* Cd4(OH)S3Br in P2_1/m: HSE06+D3 net magnetization 0.00 μB per atom
* Ti2Fe4AlSiH in Pmmm: DFT-PBEsol E_form -0.55 eV/atom